DFT results

Formula & Case & Method & Remark & Harmonic wavenumber of the band's lowest mode [cm-1] & Harmonic wavenumber of the band's highest mode [cm-1] \\
\hline
amorphous SiO2 with 4.1 OH per nm² & band of the skeletal bend at CH bonded to two C and Hf (mixed with the skeletal bend at Hf bonded to five C and three O; bend of CH bonded to two C and Hf; 2 modes per cell) at the reacting site after the step O-H* + (O)2Hf(C5H5)(NMe2)* → (O)3Hf(C5H5)* + HNMe2 (earlier: HfCp(NMe2)3 binds at O-H and loses NMe2 as HNMe2, then the grafted group loses NMe2 as HNMe2 to another O-H), 1.5 nm² cell & r2SCAN+rVV10 & such values missed their lab check in r2SCAN+rVV10; one small patch, and a learned potential made the glass; the product may have lower forms & 859 & 865 \\